Calculated properties

Q: What does RPBE ΔSCF on r2SCAN+rVV10 geometries give for a surface Ir atom (bonded to 9 Ir, and to Pt of the adsorbate; level with the adsorbate-free surface's top heavy atom; one of 3 alike) beside the adsorbed product of the step Pt(MeCp)Me3 → Pt(MeCp)Me2* + Me* on bare Ir(111) (coverage 0.98 per nm²) (remark: its lab check passed, but had no case like this; the product may have lower forms)?
A: The EB(Ir 4f7/2) (EF = 0, calibrated to one experimental line) is 60.37 eV and the Ir 4f7/2 core-level shift with respect to the substrate line is -0.44 eV.